Computed values

| crystal | case | functional | remark | Eb for N_O^{5+} + Y_Hf^{1-} → (N_O–Y_Hf)^{4+} (positive = bound) [eV] |
|---|---|---|---|---|
| monoclinic HfO2 | nearest-neighbor N_O–Y_Hf pair | PBE0 | N_O(+5) may not be converged | 1.40 |